| Formula | Space group | Case | Theory | Remark | M_tot per cell [μ_B] | Maximum atom-resolved spin moment [μ_B] |
|---|---|---|---|---|---|---|
| Cl2 Co3 O10 Se4 | No. 12 | Cr incorporated on the Co sublattice (Cr_Co) (site 2 of 2), 1 out of 6 | r²SCAN | - | 17 | 2.622 |
| rock salt cadmium(II) selenide | - | Ru incorporated on the Cd sublattice (Ru_Cd), dopant: Ru, 3.7% | mTASK | doubtful | 0.294 | 0.265 |